the thermal ALD cycle Ru(PF3)5 / purge / CH3CH(CH3)OH / purge for Ru on Ru(0001) (doses: 10 Pa for 2 s then 100 Pa for 10 s, with 5 s purges) was studied in a mean-field microkinetic model on r2SCAN+rVV10//rev-vdW-DF2 (worse than guessing on published processes) (remark: this model missed its lab check; no growth of Ru, with solid C favoured; that may be false, as this functional puts deposition too far uphill), where its net growth per cycle (GPC) of Ru at 100 °C equals 0.00 atoms/nm², its net growth per cycle (GPC) of Ru at 200 °C equals 0.00 atoms/nm², its net growth per cycle (GPC) of Ru at 300 °C equals 0.00 atoms/nm² and its net growth per cycle (GPC) of Ru at 400 °C equals 0.00 atoms/nm².